Simulation summary

| compound | space group | system | functional | remark | result |
|---|---|---|---|---|---|
| gaseous SiMe2(OEt)2 | - | name: diethoxydimethylsilane | binary-encounter-Bethe (BEB) theory on Hartree-Fock orbitals with an ωB97M-V threshold | not checked against measurements | total electron ionization cross section at 10 eV 0.0109 Å²; total electron ionization cross section at 12 eV 0.271 Å²; total electron ionization cross section at 15 eV 1.56 Å²; total electron ionization cross section at 20 eV 6.14 Å²; total electron ionization cross section at 30 eV 13.4 Å²; total electron ionization cross section at 50 eV 20.0 Å² |
| polar orthorhombic (Pca21) Hf0.5Zr0.5O2 with Gd on 3.12% of the cation sites and F on 1.56% of the anion sites | - | stress-free, one quasi-random Zr16Hf15GdO63F cell, single domain, axis 1 the long one and 3 along the polarization as counted from fluorite | PBEsol | not checked against measurements | e33 -1.43 C/m²; e31 -1.53 C/m²; e32 -1.58 C/m²; e15 -0.24 C/m²; e24 0.72 C/m² |
| sinoite (Si2N2O) | - | Al_Si-V_O, charge +1, atom: N with 2 Si at 1.70 to 1.71 Å and 1 Al at 1.75 Å, 1.7 Å from the defect | PBEsol ΔSCF on r2SCAN geometries | such values missed their lab check | N 1s binding energy shift with respect to the pristine bulk 0.15 eV |
| P21/c Hf0.5Zr0.5O2 with 6.25% of the cations replaced by Ge | - | clamped to the polar phase's (001) plane at -1% biaxial strain, in its own lowest orientation, one quasi-random Hf15Zr15Ge2O64 cell | LDA | not checked against measurements | relative energy (polar Pca2_1 film = 0) -33.2 meV per formula unit |
| (111) surface of TiN with a full oxygen overlayer where the next nitrogen layer would lie and hydrogen on every third oxygen atom | - | C atom (in C4HF5, which has no bond to the surface; bonded to H and 2 C) of reacted hexafluorobutadiene (split into C4HF5 (with H from the slab, with no bond to the surface) and HF (with H from the slab, with no bond to the surface)), coverage 1.08 per nm² | r2SCAN ΔSCF on r2SCAN+rVV10 geometries | not checked against measurements; an idealized termination; other products may be lower | initial-state part of the C 1s shift (relative to C bonded to 2 C and F in gaseous C4F6, after adding the adsorbate-free surface's work function) -4.20 eV |
| amorphous SiO2 film surface with an areal OH density of 4.1/nm² | - | tricarbonyl(1,3-cyclohexadiene)ruthenium adsorbed, 1.45 nm² cell, gas at 10 Pa | transition-state theory on optB88-vdW//r2SCAN+rVV10 | not checked against measurements; one patch of a glass that a learned potential made; the slab has a lower form | base-10 logarithm of the equilibrium fractional coverage of the intact adsorbate at 250 °C, without reactions -4.7 |
| Si0.5Ge0.5(100)-2×1 surface with one hydrogen atom bonded to each end of every dimer | - | reaction Si-H* + SiMe3(NMe2) → Si-NMe2* + SiHMe3 (SiMe3(NMe2) = (dimethylamino)trimethylsilane), 1.22 nm² cell | r2SCAN+rVV10 | not checked against measurements; one random arrangement of the alloy | reaction energy from the separated reactants to the adsorbed products -0.36 eV; E(separated products) − E(separated reactants) -0.09 eV; reaction energy for desorption of the gaseous product 0.27 eV |
| amorphous phase of In-Ga-Zn-O with 2:1:1 cation stoichiometry | - | Zn atom (bonded to 4 O; 3.27 Å from the defect) at an O vacancy holding one H (charge -1; as H on metal; the missing O was bonded to 1 In and 2 Ga; nearest metals Ga at 1.9 Å, In at 2.0 Å, Ga at 2.7 Å, Zn at 3.1 Å and Zn at 3.3 Å) | r²SCAN | not checked against measurements; a learned potential made the glass; it may ionize in a larger cell; metals trap two of the electrons, and in HSE06 such forms are almost never as stable as charge +1; without the cell's charged background, about 0.2 eV higher per unit of positive charge; with the core hole its sign may differ | Zn 1s BE shift (initial state only) vs. mean Zn BE of the defect-free film 0.13 eV; initial-state zinc 1s core-electron binding energy minus that of the same atom without the defect 0.05 eV |
| gaseous MoF5(NH2) | - | name: amidopentafluoromolybdenum | CCSD(T)//ωB97X-D3(BJ) | not checked against measurements; a large triples correction | anion VDE 3.97 eV |
| 4H-SiC | - | As_Si-N_i, 4H polytype, charge +1, spin 1/2, on the quasi-cubic site of Si, about C1 symmetry, nucleus: Si with 4 C at 1.80 to 1.88 Å, 1.8 Å from the atom with the most spin | r2SCAN on HSE06 geometries | the isotropic part lacks core polarization | ²⁹Si a_iso 33.4 MHz; axial component b of the ²⁹Si hyperfine tensor (A∥ = a + 2b) 1.31 MHz |
| splitting of the Ge-Ge bond by aqueous F⁻ in the Ge(GeH3)2(OH)-GeH3 cluster representing germanium | - | 3 further explicit waters, etchant at 1 mol/L, direct path with no adduct | ωB97M-V/SMD//B3LYP-D4 | this method missed its lab check; ωB97M-V's barriers for Ge and SiGe are far above those from measured etch rates | gas-phase electronic energy term in the Gibbs free energy barrier ΔG‡ at 25 °C -1.6 kJ/mol; implicit solvation contribution to the free energy barrier at 25 °C 83.4 kJ/mol; ZPE correction to the activation free energy at 25 °C -8.1 kJ/mol; ΔH_therm contribution to ΔG‡(25 °C) -0.6 kJ/mol; entropy correction (-TΔS) to the Gibbs activation energy at 25 °C 56.7 kJ/mol |
| Al-substituted rutile TiO2 (8-f.u. supercell, 2 Al_Ti, 1 oxygen vacancy) | - | lowest arrangement found, (001) film at +2% biaxial strain, space group Cm, the ideal rutile cell's axes a ≤ b | LDA | the same calculation in r2SCAN+rVV10 missed its lab check; r2SCAN+rVV10 missed a lab check of how strain shifts anatase's soft mode; undoped rutile TiO2 comes out much too soft | soft-mode frequency ω_s in the a direction 265 cm^-1; soft-mode wavenumber along b 265 cm^-1; frequency of the c-polarised soft phonon 134 cm^-1; a-axis soft-mode contribution normalized to the a-axis ionic dielectric constant 0.15; relative contribution of the soft mode to the lattice dielectric constant along b 0.15; fraction of the c-axis ionic permittivity due to the soft mode 0.35 |
| aqueous complexation of [Zn(H2O)6]²⁺ by C3H10N2 yielding [Zn(C3H10N2)(H2O)4]²⁺ + 2 H2O | - | ligand, in any protonation state: 1,3-diaminopropane | ωB97M-V/SMD//B3LYP-D4 with 12 explicit outer waters | this method missed its lab check; the method's mean absolute error on like measurements is 1.8 log units | log10 K_assoc at T = 25 °C 8.7; Δ_rG⦵(25 °C) -49.6 kJ/mol |
| the aqueous cleavage of the Si-O bond of Si(OSi(OH)3)F2-OSi(OH)3 (a cluster model of SiO2) by F⁻ | - | 3 further explicit waters, etchant at 1 mol/L, associative path | PBE0-D3(BJ)/SMD//B3LYP-D4 | this method missed its lab check; the change with temperature is unreliable | log10 of the pseudo-first-order Eyring rate constant per bond in s⁻¹ at 80 °C and 1 mol/L etchant 4.5 |
| a-HfO2 with an areal fluorine density of 6.7×10¹⁴ cm⁻² | - | etch step *HfF4 + HF(g) → *HfF4-F + H (on 1 O) (HF splitting its H-F bond), at a site where one Hf atom starts bonded to O at 1.96, O at 2.03, O at 2.03, F at 2.16, F at 2.18, F at 2.25, F at 2.43 Å, 1.19 nm² cell | RPBE//r2SCAN+rVV10 | not checked against measurements; one patch of a glass that a learned potential made; one site of one small amorphous model; other bonds change too; the product isn't quite the equation's; the surface is metastable, as it has a lower form | reaction energy from the separated reactants to the product -0.16 eV |
| gaseous 1,3-C4F6 | - | name: hexafluoro-1,3-butadiene | B2GP-PLYP-D3(BJ)//ωB97X-D3(BJ) | - | ionisation energy (vertical) 10.02 eV; adiabatic ionization energy (AIE) 9.04 eV |
| isolated system of one neutral ruthenium atom and one neutral cadmium atom | - | lowest electronic state found, relative to the separate atoms | scalar-relativistic Hartree-Fock | not checked against measurements | E_int at R = 2.4 Å 0.946 eV; E_int at R = 2.6 Å 0.365 eV |
| aqueous cleavage of the Si-N bond of Si(SiH3)(NH2)2-NHSiH3 (a cluster model of silicon-rich nitride) by water (helped by H3PO4) | - | 3 further explicit waters, etchant at 1 mol/L, associative path | LC-ωPBE-D3(BJ)/SMD//B3LYP-D4 | this method missed its lab check; the change with temperature is unreliable; probably overstates the barrier, as another protonated group would leave first; ωB97M-V's Si-N barriers are far below those from measured etch rates | log10 of the pseudo-first-order Eyring rate constant per bond in s⁻¹ at 80 °C and 1 mol/L etchant 3.5; log10 of the pseudo-first-order Eyring rate constant per bond in s⁻¹ at 160 °C and 1 mol/L etchant 5.1 |
| electron-induced loss of a singly charged chlorine cation from gas-phase GaCl(NH2) leaving neutral Ga(NH2) and 2 free electrons | - | - | CCSD(T)//ωB97X-D3(BJ) | not checked against measurements | thermodynamic threshold energy at 0 K 15.28 eV |
| LaCuPb | P63/mmc | r2SCAN structure | HSE06 | - | v_F (Fermi-surface average) 6.42 ×10⁵ m/s |
| amorphous TiO2 with 4.1 OH per nm² | - | reaction O-H* + HfCp(OMe)3 → O-Hf(C5H5)(OMe)2* + MeOH (HfCp(OMe)3 = (cyclopentadienyl)trimethoxohafnium), 1.46 nm² cell | rev-vdW-DF2//r2SCAN+rVV10 | r2SCAN+rVV10 missed its lab check on barriers; one patch of a glass that a learned potential made | E_a from the adsorbed state 0.34 eV; ΔE_TS (vs. separated reactants) -1.53 eV |
| reaction RuCl2(CO)3(g) + H2O(g) → Ru(s) + 3 CO(g) + 1/2 O2(g) + 2 HCl(g) | - | - | optB88-vdW//rev-vdW-DF2 | this method missed its lab check, putting depositions too far uphill | electronic contribution to the reaction energy 4.67 eV; free energy change of the reaction at 200 °C, 1 bar of each gas 2.08 eV; free energy change of the reaction at 300 °C, 1 bar of each gas 1.61 eV; free energy change of the reaction at 400 °C, 1 bar of each gas 1.15 eV |
| H adatom on β-Si3N4(10-10) bearing 4.5 NH2 and 4.5 NH groups per nm² | - | coverage 0.76 per nm² | r2SCAN+rVV10 | not checked against measurements; a self-trapped state could be lower | E_ads (negative for stable adsorption) -0.57 eV; E_ads (vs. ½ H2) 1.76 eV |
| InGaZnO4 | P2/m | Ir on Ga's site, with its cations ordered, net spin 1 μB at charge +3 and 0 μB at charge +2 | HSE06 | such energies were too low in their lab check | vertical transition energy for radiative electron capture, initial charge state +3 2.11 eV; E_abs for hole photoemission to the valence band from q = +3 (vertical) 0.91 eV |